- epsilon-FeSi (P213), Ir substituting for Si, 12.5% Ir: DFT (r2SCAN) cell parameter a 4.524 Å, ⟨d⟩ from the doped site to its 13 NNs 2.606 Å, volume change per atom 8.442 %